Computed values

gaseous Mo(PH2)F5 | ωB97X-D3(BJ) | total dipole moment 2.41 D
gaseous RhH(EtCp)(CH3)(CO) | ωB97X-D3(BJ) | total dipole moment 2.40 D